Within HSE06-D3(BJ)//r2SCAN+rVV10, MoCl5 adsorbed on non-crystalline SiO2 with an areal fluorine density of 4.1 atoms nm⁻² (A = 1.45 nm² per cell) (remark: not checked against measurements; one patch of a glass that a learned potential made; the slab has a lower form) is found to have a molecular adsorption energy (negative if bound) of -0.89 eV.

Within optB88-vdW//r2SCAN+rVV10, MoCl5 adsorbed on a full inhibitor layer of butyltrihydroxysilane (bound by Si(nBu)(OH)3 → SiC4H11O3* + ½ H2; 5.4 per nm²), less one molecule per cell, on bare W(110) (1.48 nm² cell) (remark: not checked against measurements; includes a rearrangement of the surface; the adsorbed precursor is ionized, so this holds only at about one per cell; the reference layer relaxed to a lower form) is found to have a molecular adsorption energy (negative if bound) of -2.48 eV.